Crystal; Space group; System; Method; Remark; Surface formation energy [J m-2]; experimental value
orthorhombic copper germanium sulphide(010) surface; Imm2, #44; -; DFT-r2SCAN; -; 0.4; -
Ca3WO6; P21/c; (11-1) surface; DFT-r2SCAN; -; 1.2; -
rhombohedral GdCa3Te4(01-18) surface; R-3m, #166; -; DFT-r2SCAN; -; 0.4; -
monoclinic SnHgCu2SeS3(001) surface; Cm, #8; -; DFT-r2SCAN; -; 0.3; -
rhombohedral NdNa3Br6(10-17) surface; R-3, #148; -; r2SCAN+rVV10; perhaps lowered by a distortion; 0.3; -
cubic Sc3AsTe3(310) surface; I4132, #214; -; DFT-r2SCAN; -; 0.5; -
Nb4NiSi; P4/mcc; (101) surface, no spin; DFT-r2SCAN; -; 2.6; -
orthorhombic MoW(110) surface; Cmmm, #65; -; DFT-r2SCAN; -; 3.4; -
MnNi2In4; P4/mmm; (113) surface; DFT-r2SCAN; -; 1.1; -
tetragonal MgLi2F4(100) surface; P4122, #91; -; r2SCAN+rVV10; -; 0.7; -
monoclinic MnCa5O6(10-1) surface; C2/m, #12; -; DFT-r2SCAN; -; 0.8; -
Zn; Fm-3m; (110) surface; DFT-r2SCAN; -; 0.7; Zn (phase not stated): mean surface energy 0.83 J/m² (high temperature, printed temperature unit doubtful)
tetragonal ZnErAsO(102) surface; P4/nmm, #129; -; r2SCAN+rVV10; -; 1.0; -
alpha-ditantalum carbide(01-13) surface; -; -; DFT-r2SCAN; -; 3.3; -
triclinic Ag3LiO4(11-1) surface; P-1, #2; -; DFT-r2SCAN; -; 0.7; -
tetragonal PbIn2Se(001) surface; I-42d, #122; -; r2SCAN+rVV10; -; 0.4; -
orthorhombic TlEr3S(103) surface; Pnma, #62; -; DFT-r2SCAN; -; 1.1; -
monoclinic Ga2Au4Na(010) surface; P21/c, #14; -; DFT-r2SCAN; -; 0.7; -
Sc2OsZn; Fm-3m; (110) surface; r2SCAN+rVV10; -; 1.9; -
orthorhombic HgNi2Tb6(110) surface; Immm, #71; nonmagnetic calculation; DFT-r2SCAN; -; 1.0; -
cubic Rh2HfSc(211) surface; Fm-3m, #225; -; DFT-r2SCAN; -; 1.8; -
orthorhombic CuRh2Pr2(130) surface; Cmce, #64; -; DFT-PBEsol; -; 1.3; -
tetragonal AlAgSiTe4(211) surface; I-4, #82; -; r2SCAN+rVV10; -; 0.6; -
In3CrF6; R-3; (12-32) surface; DFT-r2SCAN; -; 0.2; -